| Compound | Symmetry | Case | Method | Remark | Result |
|---|---|---|---|---|---|
| cubic perovskite BaMoO3 | Pm-3m | - | SevenNet-l3i5 (machine-learned potential) | - | polycrystalline longitudinal sound velocity 5.366 km s⁻¹; transverse acoustic velocity vT in polycrystalline form 2.167 km s⁻¹; Debye temperature (elastic) 300.8 K |
| CaO8P2Zr | C2/m | - | PBEsol | - | ΔEf -2.9 eV atom⁻¹ |
| Pd3PtNi6 | Cm | Cm order with 36% unlike pairs | EAM (force field) | - | volume per atom 13 Å³/atom |
| H6PbZn | R-3m | lattice parameters set to NiPbH6 values | HSE06 | - | N(E) within ~0.2 eV of EF 0.158 states/eV per atom |
| FeK2Se2 | Ibam | - | PET-OMat-S (machine-learned potential) | - | shear modulus (VRH average) 9.64 GPa; E_VRH 24.98 GPa; VRH Poisson's ratio 0.296; polycrystalline longitudinal sound velocity 3.201 km s⁻¹; transverse acoustic velocity vT in polycrystalline form 1.724 km s⁻¹; Debye temperature (elastic) 184.6 K |
| Cu3W | Fm-3m | - | WC | - | N(E) within ~0.2 eV of EF 0.605 states/eV per atom; average vF 3.373 10⁵ m/s |
| C3H3N7S3 | P-1 | - | HSE06+D3(BJ) | doubtful | hole effective mass (harmonic mean over directions) 4.630 m_0 |
| AlInPt6 | P4/mmm | P4/mmm-type order, 33% pairs of dissimilar atoms | AM05 | - | N(E) within ~0.4 eV of EF 0.636 states/eV per atom |
| Al3Co3TaW | Pmm2 | - | r²SCAN | doubtful; without LO-TO splitting | highest optical phonon frequency at Γ 404 cm⁻¹ |
| AgAu2Pd2Zn2 | C2/m | - | PET-OMat-S (machine-learned potential) | - | volume per atom 16 Å³/atom |
| GeSc2Te | P3m1 | P3m1-type order, 38% pairs of dissimilar atoms | HSE06 | doubtful: it includes the strain energy of another functional's geometry | energy per atom referenced to the P63/mmc atomic arrangement 142.0 meV atom⁻¹ |
| LiBiSi2O6 | R3 | - | r²SCAN | - | conduction-band effective mass 0.33 m_0 |